Computed values

* GaInSe4Zn(100) slab (I-4, #82): r2SCAN+rVV10 γ_surf 0.64 J m⁻²
* L12-ordered Au3Cu(211) slab: r2SCAN γ_surf 1.12 J m⁻²